(201) Fe₇Ni₅ surface (space group No. 65) / r2SCAN meta-GGA / work function: 4.92 eV
Cu15Ga4Ge (space group P4/mmm) / r2SCAN meta-GGA / net magnetic moment: 0.00 μB per atom
silicon(IV) selenide (space group No. 14), substitutional As on the Se site (AsSe) / the study of a defect (r2SCAN+rVV10, along one configuration coordinate) / defect's Huang-Rhys factor: 6.3 / room-temperature width of the acceptor's emission band: 0.31 eV
Bi₂NiO₁₂Pb₂Ti₃ (space group No. 1) / r2SCAN+U / shear modulus: 34 GPa / Young's modulus: 88 GPa
Cr₃NRh (space group No. 221) / DFT (PBEsol) / volume: 10.8 Å³ per atom
BiSc₂Se (space group No. 187) / r2SCAN meta-GGA / density: 6.49 g/cm³ / energy above competing phases: 64 meV/atom / cohesive energy: 4.49 eV/atom / states at Fermi level: 0.50 per eV per atom
AsGa₃SeTe₂ (space group No. 8) / r2SCAN+rVV10 / volume: 27.2 Å³ per atom
(100) AuCu₄Er surface (space group No. 216) / r2SCAN meta-GGA (remark: on the Er side of (100), with the saddle 0.74 eV below the gas) / barrier to splitting gaseous H2O in r2SCAN: 0.00 eV